Compound & Space group & Method & Average electron effective mass [m_e] \\
\hline
Sc₃BrCl₂I₆ & Cm & vdW-DF3-opt2 & 3.02 \\